{"compound": "CdZnTiSe4", "space_group": "I-4", "method": "PET-OMAD-S (machine-learned potential)", "incompressibility [GPa]": 30}
{"compound": "CdHgZnTe₃", "space_group": "Cm", "method": "MACE-MPA-0+D3(BJ) (machine-learned potential)", "incompressibility [GPa]": 44}
{"compound": "PtNi₃GeSi₃", "space_group": "Pm", "method": "PET-OMat-S (machine-learned potential)", "incompressibility [GPa]": 155}
{"compound": "Mg₃SeTe₂", "space_group": "I4̄m2", "method": "MACE-MPA-0 (machine-learned potential)", "incompressibility [GPa]": 40}
{"compound": "CeY", "space_group": "R3̄m", "method": "PET-OMat-S (machine-learned potential)", "incompressibility [GPa]": 33}
{"compound": "Sc2AlN3", "space_group": "P-3m1", "method": "PET-OMat-S (machine-learned potential)", "incompressibility [GPa]": 208}
{"compound": "CoPd2Ni", "space_group": "P3m1", "method": "PET-OMat-S (machine-learned potential)", "incompressibility [GPa]": 174}
{"compound": "SnSe₂", "space_group": "P6₃mc", "system": "using the SnS₂ cell parameters", "method": "LDA", "incompressibility [GPa]": 83}